1. bare W(110), (cyclopentadienyl)tris(dimethylamido)hafnium adsorbed on a full inhibitor layer of ethanethiol (bound by EtSH → C2H5S* + ½ H2; 6.1 per nm²), 1.48 nm² cell: r2SCAN+rVV10 shortest H···H distance between the molecule and an inhibitor 2.18 Å, height of the precursor Hf atom above the topmost heavy atom of the undisturbed layer 4.0 Å